Simulation summary

With HSE06, we obtain for the indium-hydrogen pair (In$_{Hf}$–H$_{i}$) in monoclinic hafnium oxide (net magnetization 1 μB (q = -1), 0 μB (q = -2), metastable geometry for q = -1) (remark: one charge is never the lowest (negative U); the pair isn't bound at some charges; the host also self-traps holes; such values missed their lab check) an emission width at 0 K (hole capture at charge -2) of 0.55 eV. With rev-vdW-DF2, we obtain for cyclo[C(CH$_{3}$)(Si)CHCHCHCH] adsorbed on a Sc/Si-terminated ScSi(010) slab (axes c < a < b) (remark: some starts fell apart, so it may be short-lived) a net Bader charge on the adsorbate of -0.97 e, a work function change on adsorption (one adsorbate per 1.16 nm²) of 0.14 eV and a highest harmonic wavenumber of the adsorbate of 3112 cm-1. Calculations on interstitial potassium (K$_{i}$) in AlInP$_{2}$ (space group P$\bar{4}$m2, #115) with r2SCAN with HSE06 band edges (remark: the carriers may be the host's own; a lower state may be missing; a further charge may be stable) yield an only stable charge of 1 e. With r2SCAN+rVV10, we obtain for one H2O molecule in vitreous Na$_{2}$Si$_{2}$O$_{5}$ (most stable site in a single supercell, center 2.34 Å from the nearest unperturbed host atom, shortest guest–host distance d(H–O) = 1.58 Å, static) (remark: a learned potential made the glass; for the intact gas, which may also react with the glass) a Bader charge of the molecule of -0.09 e, a longest bond length in the molecule of 1.008 Å, a largest displacement of an atom of the glass of 0.23 Å and a strain energy of the glass of 0.19 eV. Calculations on the reaction H2O* + O* → 2 OH* on Si-terminated HfSi(210) (axes b < c < a) with harmonic transition-state theory on r2SCAN+rVV10//rev-vdW-DF2 (remark: the same calculation in rev-vdW-DF2 missed its lab check on barriers) yield a log10 of the forward rate constant in s⁻¹ (200 °C, per site at unit coverages) of 7.9, a log10 of the forward rate constant in s⁻¹ (300 °C, per site at unit coverages) of 8.6, a log10 of the forward rate constant in s⁻¹ (400 °C, per site at unit coverages) of 9.1 and a log10 of the backward rate constant in s⁻¹ (300 °C, per site at unit coverages) of 9.4. With PBEsol, we obtain for Sr/W co-substituted Pca2₁ ZrO$_{2}$ (Sr on 6.25% of cation sites, W on 6.25% of cation sites) (cell relaxed to zero stress, single Zr$_{28}$Sr$_{2}$W$_{2}$O$_{64}$ SQS, all units switched together through Pbcm, oxygen penetrating the cation planes) (remark: not checked against measurements) a switching barrier of 116.1 meV per formula unit, an energy of the reversed state relative to the start, with the dopants left in place of 0.1 meV per formula unit and a spontaneous polarization (half the charge switched along c) of 67.8 μC/cm². Calculations on polar orthorhombic (Pca21) Hf0.25Zr0.75O2 with Si on 6.25% of the cation sites (stress-free, one quasi-random Zr23Hf7Si2O64 cell, single domain, axis 1 the long one and 3 along the polarization as counted from fluorite) with r2SCAN (remark: not checked against measurements; a more distorted form of the stress-free polar phase is lower) yield an elastic constant C44 of 77 GPa, an elastic constant C55 of 35 GPa and an elastic constant C66 of 87 GPa. Calculations on the reaction AlMe2* → AlMe* + Me* (further dissociation; following AlMe3 → AlMe2* + Me*; the grafted Al is bonded to four Ta of the surface) on adsorbate-free Ta(110) (1.23 nm² supercell) with RPBE//r2SCAN+rVV10 (remark: not checked against measurements; the initial surface has a lower form) yield a reaction energy of -0.12 eV and a reaction energy (to the product, at the best site found) of -0.50 eV. Calculations on F-43m 3C-SiC with Zn impurities filling 3.12% of the C sites (N_Zn = 1.5×10²¹ cm⁻³) (neutral dopants on a regular lattice, r2SCAN cell of the dopant-free crystal) with r2SCAN (remark: not checked against measurements) yield a mean linear lattice strain if the cell were freed of 0.760 %, a linear lattice strain per dopant density of 5.02 Å³ and a computed change in the band gap from the dopants' lattice strain alone of 0.015 eV. With r2SCAN+rVV10, we obtain for HfCp(NMe2)3 adsorbed on bare CoSi2(111), ending in a Si-Co-Si trilayer (adsorbed as the whole molecule, 0.91 per square nanometre) (remark: partly dissociated, with a bond stretched by over 18%) a work function change on adsorption of -1.15 eV. With BEEF-vdW on rev-vdW-DF2 geometries, we obtain for an ordered monolayer of the phosphonic acid C12H27O3P (R-PO(OH)2 → RPO3H* + ½ H2, R = dodecyl) on bare Re(0001) substrate (molecules packed at 5.08 per nm², 1 to a cell) (remark: this kind of calculation missed its lab check; such changes were mostly too negative) a change in work function on coating of -2.58 eV. Calculations on palladium replacing silicon (Pd$_{Si}$) in 4H-silicon carbide (4H polytype, charge -2, spin 1, on the hexagonal site of Si, about C3v symmetry, nucleus: C with 3 Si at 1.80 Å and 1 Pd at 2.14 Å, 2.14 Å from the atom with the most spin) with r2SCAN on HSE06 geometries (remark: the ground state is unsure) yield a net spin on the atom (in its Voronoi cell) of 0.032 electrons. Calculations on Ho-doped tetragonal (P42/nmc) HfO$_{2}$ with Ho on 6.25% of cation sites and compensating vacancies on 1.56% of O sites (zero stress, one Hf$_{30}$Ho$_{2}$O$_{63}$ special quasirandom structure (SQS)) with PBEsol (remark: the same calculation in r2SCAN+rVV10 missed its lab check; linear only in small fields; functionals disagree widely) yield a mean static permittivity (at fixed strain) of 60.3, a lowest principal static permittivity (at fixed strain) of 21.3, a middle principal static permittivity (at fixed strain) of 78.2 and a highest principal static permittivity (at fixed strain) of 81.4. Calculations on Si-N bond breaking by H2O (NH$_{3}$-assisted, aqueous, Si3N4 cluster model Si(NHSiH$_{3}$)(OH)$_{2}$-NHSiH$_{3}$) (3 added explicit waters, c(etchant) = 1 mol/L, along the associative path) with LC-ωPBE-D3(BJ)/SMD//B3LYP-D4 (remark: this method missed its lab check) yield a Gibbs energy of the reactant complex relative to the separated reactants (25 °C) of 16.8 kJ/mol, a Gibbs energy of the first transition state relative to the separated reactants (Si-O forms and H transfer, 25 °C) of 50.7 kJ/mol, a Gibbs energy of the first intermediate relative to the separated reactants (adduct, 25 °C) of 52.2 kJ/mol, a Gibbs energy of the second transition state relative to the separated reactants (H transfer, 25 °C) of 64.9 kJ/mol, a Gibbs energy of the second intermediate relative to the separated reactants (adduct, 25 °C) of 35.3 kJ/mol and a Gibbs energy of the product complex relative to the separated reactants (25 °C) of -12.9 kJ/mol. With RPBE, we obtain for ordered V-for-Mo substitution (1 per 16 Mo sites) in molybdenum (Mo) (space group Im$\bar{3}$m, #229) (neutral Mo$_{15}$V supercell, space group Pm-3m, uniaxial tension along [100], transverse stresses relaxed) (remark: not checked against measurements; earlier instabilities weren't tested; too small to tell from the k-mesh's error) a change in the ideal tensile strength from the pure host's of -1.1 %. Calculations on Mn at the Σ9 (221)[1-10] symmetric tilt grain boundary in fcc Rh (substituting for Rh, 2.31 solute atoms per nm²) with r2SCAN + Landauer transport (remark: this method missed its lab check on pure metals' clean boundaries; what a magnetic solute adds depends strongly on the functional; may not be converged) yield a specific resistance of one spin channel alone (spin up) of 0.943 fΩ m² and a specific resistance of one spin channel alone (spin down) of 1.05 fΩ m².